Task: estimate the r²SCAN+rVV10 shifted to the HSE06 gap result for C6H4IN3 (space group P21/c).
Answer: long-wavelength index of refraction 1.97, electronic part of the relative permittivity (ε_el) 3.90, refractive index at 589 nm 2.06, long-wavelength birefringence 0.543, refractive-index anisotropy at 589 nm 0.628 and Abbe number 15

Task: estimate the r²SCAN shifted to the HSE06 gap result for ScNpZrO6 (space group P42nm).
Answer: long-wavelength index of refraction 2.06, electronic part of the relative permittivity (ε_el) 4.24, refractive index at 589 nm 2.10, long-wavelength birefringence 0.154, refractive-index anisotropy at 589 nm 0.162 and Abbe number 31

Task: estimate the r²SCAN+rVV10 shifted to the HSE06 gap result for Cl3 Cs1 Pd1 (space group Ibam).
Answer: long-wavelength index of refraction 1.86, electronic part of the relative permittivity (ε_el) 3.44, refractive index at 589 nm 1.91, long-wavelength birefringence 0.338, refractive-index anisotropy at 589 nm 0.402 and Abbe number 18

Q: What does r²SCAN+rVV10 shifted to the HSE06 gap give for Tl3La2PuS6 (space group C2/m)?
A: The long-wavelength index of refraction is 2.40, the electronic part of the relative permittivity (ε_el) is 5.75, the refractive index at 589 nm is 2.51, the long-wavelength birefringence is 0.031, the refractive-index anisotropy at 589 nm is 0.045 and the direct absorption edge (α = 1 μm⁻¹) is 3.41 eV.

Task: estimate the r²SCAN+rVV10 shifted to the HSE06 gap result for C3H6Cl4N3O2P3 (space group Cmc21).
Answer: long-wavelength index of refraction 1.67, electronic part of the relative permittivity (ε_el) 2.80, refractive index at 589 nm 1.69, long-wavelength birefringence 0.020, refractive-index anisotropy at 589 nm 0.022 and Abbe number 53

Task: estimate the r²SCAN+rVV10 shifted to the HSE06 gap result for Br4 Ca1 Ge1 (space group C2/m).
Answer: long-wavelength index of refraction 2.10, electronic part of the relative permittivity (ε_el) 4.41, refractive index at 589 nm 2.19, long-wavelength birefringence 0.083, refractive-index anisotropy at 589 nm 0.099 and Abbe number 16

Q: What does r²SCAN shifted to the HSE06 gap give for Co1 Gd1 H3 (space group Cmcm)?
A: The long-wavelength index of refraction is 3.82, the electronic part of the relative permittivity (ε_el) is 14.6, the refractive index at 589 nm is 3.89, the long-wavelength birefringence is 0.600, the refractive-index anisotropy at 589 nm is 2.102 and the direct absorption edge (α = 1 μm⁻¹) is 0.82 eV.

Q: What does r²SCAN shifted to the HSE06 gap give for Ag1 Mg2 O6 W1 (space group P1)?
A: The long-wavelength index of refraction is 2.47, the electronic part of the relative permittivity (ε_el) is 6.08, the refractive index at 589 nm is 1.77, the long-wavelength birefringence is 0.396, the refractive-index anisotropy at 589 nm is 0.567 and the direct absorption edge (α = 1 μm⁻¹) is 1.39 eV.